Calculated properties

HfSiO4 in I41/amd, Zn on Hf's site, net spin 0 μB at charge 0 and 1 μB at charge -1, in a metastable form at charge -1 by r²SCAN (remark: the spin is unsure; one charge is never the lowest (negative U); less sure for a partly filled level; such values missed their lab check) → relaxation energy (charge -1, from the geometry of charge 0) 4.63 eV
amorphous Ga-Zn oxide (Ga:Zn = 2:1), O atom (bonded to 3 Ga at 1.86 to 1.95 Å), defect-free, quenched sample 8 by HSE06 on r²SCAN geometries (remark: such values missed their lab check; a learned potential made the glass) → quadrupole coupling C_Q of ¹⁷O 7.16 MHz
the reaction MoCp2Cl2* → Mo(cyclo[CCHCHCHCH])CpCl2* + H* on Mo(110) precovered with 3.4 C2H5 per nm², 1.75 nm² cell by RPBE//rev-vdW-DF2 (remark: any barrier to entering the layer is left out; further bonds break past the saddle) → energy of the transition state relative to the gas-phase reactant 0.52 eV
gas-phase reaction Ru(CH2CHCHCH2)(C6H5C2H5) + O ⟶ Ru(cyclo[C(CH2CH2)CHCHCHCHCH])(CH2CHCHCH2) + OH, an abstraction, PhEt: ethylbenzene by ωB97M-V//ωB97X-D3(BJ) (ωB97X-V for some structures) → Eckart tunneling factor at the highest transition state (100 °C) 1, Eckart tunneling factor at the highest transition state (200 °C) 1, Eckart tunneling factor at the highest transition state (300 °C) 1, Eckart tunneling factor at the highest transition state (400 °C) 1
low-cristobalite SiO2(101) carrying 4.9 single (Q³) SiOH groups per 100 Å², reaction O-Si(SiCl3)Cl2* + H2O → O-SiCl2(OH)* + SiHCl3 (co-reactant's ligand exchange; following O-H* + Si2Cl6 → O-Si(SiCl3)Cl2* + HCl; the grafted Si is bonded to one O of the surface; SiCl3 = trichlorosilyl), 1.63 nm² cell by r²SCAN+rVV10 (remark: this method missed its lab check on barriers; a higher saddle may lie on the way; other bonds change too) → activation barrier (from the adsorbed state) 1.81 eV, transition-state energy (relative to the separated reactants) 1.13 eV, reverse barrier (from the adsorbed products) 2.52 eV
ordered Mg0.125Zn0.875Se in #216, W_Zn, an ordered alloy, on the 4b site with 4 Se neighbours at a mean 2.47 Å by HSE → zero phonon line (hole capture at charge +1) 1.27 eV, relaxation energy (hole capture at charge +1) 0.44 eV, mean phonon energy (hole capture at charge +1) 22 meV, lower bound on the Huang Rhys factor (hole capture at charge +1) 20.1, classical barrier to nonradiative capture (hole capture at charge +1) 0.39 eV, emission peak if radiative (hole capture at charge +1) 0.83 eV
gas-phase ion-pair formation e⁻ + La(NMe2)3 → La(NMe2)2⁺ + NMe2⁻ + e⁻ by B2GP-PLYP-D3(BJ)//ωB97X-D3(BJ) (remark: not checked against measurements) → thermochemical threshold energy at 0 K 7.57 eV
Pd2Al3 in #164, free-standing wire, 0.82 nm across and running along [0001],, 17 atoms per repeat, as Al10Pd7, 300 K, current along the wire by RPBE on rescaled r²SCAN geometries (remark: not checked against measurements) → ballistic conductance (Fermi level shifted by -0.2 eV) 4.67 G₀, ballistic conductance (Fermi level shifted by -0.1 eV) 2.80 G₀, ballistic conductance (Fermi level shifted by +0.1 eV) 6.22 G₀, ballistic conductance (Fermi level shifted by +0.2 eV) 5.45 G₀
free-standing (100) slab of polar orthorhombic (Pca21) Hf0.5Zr0.5O2 with 4 cation layers, polar axis c, Hf and Zr in alternate planes, in-plane lattice relaxed, with areas as cut, bare, faces named by its polarization as cut by r²SCAN+rVV10 (remark: not checked against measurements; the film left that phase as it relaxed, and what it became depends on the search; rough) → energy of a triplet state above the singlet 5.4 eV
nitrogen grain-boundary diffusion along the CSL Σ5 (210)[001] symmetric tilt boundary in face-centred cubic gold by RPBE (remark: the same calculation in r2SCAN missed its lab check) → activation energy including any defect formation (along [001]) 0.52 eV
MgCl2(10-14), reaction Mg(tfac)* + Cl* → Mg vacancy + MgCl(tfac)(g) (tfac = trifluoroacetylacetonate) at a top Mg atom (originally bonded to 5 Cl), 1.56 nm² cell by ωB97M-V//r²SCAN+rVV10 (remark: not checked against measurements) → desorption energy of the etch product 2.90 eV
surface obtained by adding 5.6 Br atoms per nm² to bare Cu(110), recoil ejection of Br from the surface, kick along the outward normal to the Br atom, which has 2 Br-Cu bonds to the surface and is outermost, 0.72 nm² cell at 0 K by r²SCAN molecular dynamics (remark: this method missed its lab check on differences between elements' cohesive energies; may be off, as the trajectory didn't conserve energy well) → threshold recoil energy 3.84 eV, ratio of the threshold recoil energy to the frozen-atom removal energy 1.14
CaF2 in Fm-3m, Br on F's site, with the pure elements as reservoirs by rev-vdW-DF2 with HSE06 band edges (remark: not checked against measurements) → formation energy with Fermi level in mid gap 5.22 eV, most stable charge with Fermi level in mid gap 0.00 e
AlP in #216, substitutional Mg on the Al site at the P-core 30° Shockley partial, Burgers vector 1/6⟨112⟩, line along ⟨110⟩, glide plane (111), core structure: glide set, with its core atoms paired along the line, one defect per 15.5 Å of line by HSE06 on r²SCAN geometries (remark: the same calculation in r2SCAN missed its lab check in Si; includes the potential of a charged line, which depends on the cell) → binding energy to the dislocation (positive if they attract, charge -1) 0.65 eV
gaseous Mn(OH)(Me-amd), name: (N,N'-dimethylacetamidinato)(hydroxo)manganese by G0W0@ωB97X-D3(BJ)//ωB97X-D3(BJ) (remark: not checked against measurements) → binding energy of occupied level 19 (counted from the highest, with levels of like energy grouped) 14.4 eV, binding energy of occupied level 20 (counted from the highest, with levels of like energy grouped) 14.8 eV, binding energy of occupied level 21 (counted from the highest, with levels of like energy grouped) 14.9 eV, binding energy of occupied level 22 (counted from the highest, with levels of like energy grouped) 15.3 eV, binding energy of occupied level 23 (counted from the highest, with levels of like energy grouped) 15.7 eV, binding energy of occupied level 24 (counted from the highest, with levels of like energy grouped) 16.3 eV
the reaction Ru(C6H6)(chd)* → Ru(chd)* + C6H6* on Al-terminated RuAl(100) precovered with 1.2 chd per nm², 1.61 nm² cell, chd: 1,3-cyclohexadiene by rev-vdW-DF2 (remark: this method missed its lab check on clean surfaces' barriers; DFT didn't follow the whole path) → activation barrier from the adsorbed reactant 1.36 eV, energy of the transition state relative to the gas-phase reactant 0.58 eV
amorphous 1:4:1 indium-gallium-zinc oxide, O atom (bonded to 2 Ga and 1 Zn; 3.42 Å from the defect) at an O vacancy holding two H (charge 0; as two H on metals; the missing O was bonded to 2 Ga and 1 Zn; nearest metals Ga at 1.8 Å, Ga at 2.4 Å, Zn at 2.6 Å, Ga at 3.0 Å and Ga at 3.6 Å) by HSE06 on r²SCAN geometries (remark: such values missed their lab check; a learned potential made the glass; includes a lasting rearrangement of the glass) → quadrupole coupling C_Q of ¹⁷O 5.18 MHz
alpha-Ge, Si_Ge–Ga_Ge pair, at the measured lattice, charge -1, C3v symmetry, local vibrational mode: the highest of 2, mainly a stretch of Ga-Si by HSE → harmonic wavenumber (64-site cell, one k-point) 398 cm-1
gaseous PtBrF5 by r²SCAN-D4//ωB97X-D3(BJ) (remark: the singlet is spin-contaminated, so the true gap may be twice this; strong spin-orbit coupling is left out) → energy of the singlet relative to the triplet 11.6 kJ/mol
short-circuited RuAl(110)/Hf0.5Zr0.5O2(001)/RuAl(110) capacitor with a ferroelectric Pca2_1 film, 8 cation planes thick, ordered alloy, CsCl-type RuAl strained to fit the film, abrupt single-domain model, polarization counted from cubic fluorite, with 1/2 O removed and 1/2 N added for each outermost cation at its top interface, polarized away from the top interface by spin-polarized r²SCAN+rVV10 on geometries relaxed without spin (remark: the same calculation in HSE06 missed its lab check) → electron barrier (interface that the polarization points away from) 1.64 eV, electron barrier (interface that the polarization points toward) 1.65 eV, hole barrier (interface that the polarization points away from) 2.97 eV, hole barrier (interface that the polarization points toward) 2.96 eV
bilayer of WSSe (Se-W-S from the bottom) on WSSe (S-W-Se from the bottom) with its upper layer shifted 5/12 of the cell's long diagonal from AbA AbA stacking, under a vertical pressure of 1 GPa, sites lettered from the bottom, anions in capitals, AbA BcB is at 1/3 by r²SCAN+rVV10 (remark: not checked against measurements) → energy (enthalpy) relative to AbA BcB stacking 10.20 meV per unit cell, interlayer spacing between the facing atomic planes 3.256 Å, electrostatic potential step (vacuum above minus below) -30.6 mV
zircon-type ZrSiO4, V_O, charge +1, spin 1/2, about Cs symmetry, nucleus: Zr with 7 O at 2.08 to 2.23 Å, 3.13 Å from the atom with the most spin by HSE (remark: this charge is never the stable one; the isotropic part is numerically unsure by about 3 MHz; the isotropic part lacks core polarization) → isotropic ⁹¹Zr hyperfine coupling a 6.46 MHz
near-interface V_Ga, fully strained (pseudomorphic) Al0.25Ga0.75N on GaN(0001), 6.1 Å into the Al0.25Ga0.75N from interface 2, the N face, (000-1), of GaN against Al0.25Ga0.75N, at a site bonded to 4 N by HSE (remark: one site in one model) → net spin moment (charge state -2) 1 μB, shortest distance across the vacancy, N-N (charge state -2) 3.52 Å, largest Hirshfeld spin of one atom, on N (charge state -2) 0.74 μB
rutile SnO2, Nb_Sn–N_O pair, in its lowest form at each charge by r²SCAN (remark: the pair may not be bound; the supercell may bias an open shell's anisotropy; not checked against measurements) → slope of the formation energy with tensile biaxial strain in the (001) plane (charge +1, Fermi level at the valence band top) -44 meV/%, slope of the formation energy with tensile strain under uniaxial stress along [100] (charge +1, Fermi level at the valence band top) -9 meV/%
SiMe3Cl adsorbed on GaAs(100)-(2×2), ending in As dimers with one H each, coverage 0.78 per nm², intact by r²SCAN+rVV10 (remark: not checked against measurements) → adsorption energy (negative if bound) -0.44 eV
interstitial H near the interface of SiO2 on GaN(1-100), 0.1 Å into the amorphous SiO2 from interface 1, bonded to 1 O at charge +1, bonded to 1 Si at charge -1 by TASK (remark: one site in one model; shallow levels aren't counted; its depth differs with its charge) → stable charge with the Fermi level at the VBM of GaN 1 e, stable charge with the Fermi level at the CBM of GaN -1 e
Si2Cl6 adsorbed on the (131) surface of C54-phase TiSi2 with mixed Si/Ti termination (lattice parameters a < b < c) by detailed balance with unit sticking on optB88-vdW//rev-vdW-DF2 (remark: the same calculation in rev-vdW-DF2 missed its lab check on binding energies) → log10 of the desorption rate constant in s⁻¹ (200 °C) 4.0, log10 of the desorption rate constant in s⁻¹ (300 °C) 6.2, log10 of the desorption rate constant in s⁻¹ (400 °C) 7.7
bare Rh(111), band of the rock of CH3 bonded to N (the 2nd highest in wavenumber of 3 such; one mode per cell) at the reacting site before the step NMe2* + H* → HNMe2 (earlier: HNMe2 dissociates at a bond to H), 1.0 nm² cell by r²SCAN+rVV10 (remark: not checked against measurements) → infrared intensity (per cell, field normal to the surface) 0.0 km/mol
Si3Ge in the P-4m2 structure with 1.04% substitution of Si by Bi (3.8×10²⁰ cm⁻³), ordered alloy, periodic array of neutral dopants, site beside 2 Si and 2 Ge, at the undoped r2SCAN lattice, site symmetry mm2 by r²SCAN (remark: the same calculation in HSE06 missed its lab check; another form is close in energy, and other methods may prefer it) → change from spin-orbit coupling in the optical effective mass (undoped host with as many electrons in rigid bands) 0.0 %
amorphous In-Ga-Zn oxide (In:Ga:Zn = 2:1:3), In atom (bonded to 5 O; to 6 O without the defect; 2.36 Å from the defect) at interstitial H (charge -1; as a hydroxyl; nearest metals Zn at 2.2 Å, In at 2.4 Å, In at 2.6 Å, Zn at 2.7 Å and Zn at 2.8 Å) by LAK on r²SCAN geometries (remark: such values missed their lab check, which had only other elements; a learned potential made the glass; it may ionize in a larger cell; metals trap two of the electrons, and in HSE06 such forms are almost never as stable as charge +1) → quadrupole coupling C_Q of ¹¹⁵In -133 MHz
amorphous ternary oxide containing indium and zinc in a mole ratio of 1 to 5, Zn atom (bonded to 4 O; 2.35 Å from the defect) (the higher in coupling of 2 such) at interstitial H (charge -1; as a hydroxyl; nearest metals Zn at 2.3 Å, Zn at 2.3 Å, Zn at 2.6 Å, In at 2.6 Å and In at 2.6 Å) by r²SCAN (remark: such values missed their lab check; a learned potential made the glass; metals trap two of the electrons, and in HSE06 such forms are almost never as stable as charge +1; the sign means little, as η is near 1) → quadrupole coupling C_Q of ⁶⁷Zn 20.1 MHz, field-gradient asymmetry η 0.97
(100)-oriented NiO with a clean surface, ligand transfer O* + SF4 → O-SF3* + F*, which hands F to a top Ni atom (originally bonded to 5 O), 1.38 nm² cell by transition-state theory on rev-vdW-DF2//r²SCAN+rVV10 (remark: not checked against measurements; a lower path may exist) → log10 of the rate of crossing the barrier in s⁻¹ (from the gas at 1 Torr, per free site, 150 °C) 4.7, log10 of the rate of crossing the barrier in s⁻¹ (from the gas at 1 Torr, per free site, 250 °C) 3.9, log10 of the rate of crossing the barrier in s⁻¹ (from the gas at 1 Torr, per free site, 350 °C) 3.4, log10 of the rate constant of crossing the barrier in s⁻¹ (from the adsorbed state, 150 °C) 7.8, log10 of the rate constant of crossing the barrier in s⁻¹ (from the adsorbed state, 250 °C) 8.8, log10 of the rate constant of crossing the barrier in s⁻¹ (from the adsorbed state, 350 °C) 9.4